PBEsol ΔSCF on r2SCAN+rVV10 geometries gives a C atom (in a molecule with no bond to the surface; bonded to 3 H and Si; one of 3 alike) of intact adsorbed SiMe3(OEt) on α-cristobalite SiO$_{2}$ (101) with silanol number α$_{OH}$ = 4.9 nm⁻² (single silanols) (coverage 0.61 per nm²) (remark: not checked against measurements) a core-level C 1s binding-energy shift (relative to C bonded to 3 H and Si in gaseous SiMe3(OEt)) of -0.12 eV.

r2SCAN ΔSCF on r2SCAN+rVV10 geometries predicts that a C atom (in C6H14O3V; bonded to 3 H and C; one of 4 alike) of the adsorbed product of the step O-H* + VO(OiPr)3 → O-VO(OiPr)2* + iPrOH on hydroxylated m-HfO$_{2}$(-111) with terminal and bridging OH coverages of 2.3 and 2.3 nm⁻² (coverage 0.76 per nm²) (remark: not checked against measurements; the product may have lower forms) has a core-level C 1s binding-energy shift (relative to C bonded to 3 H and C in gaseous VO(OiPr)3) of -0.68 eV, an initial-state part of the C 1s shift (relative to C bonded to 3 H and C in gaseous VO(OiPr)3) of 0.21 eV and a final-state (screening) part of the C 1s shift (relative to C bonded to 3 H and C in gaseous VO(OiPr)3) of -0.89 eV.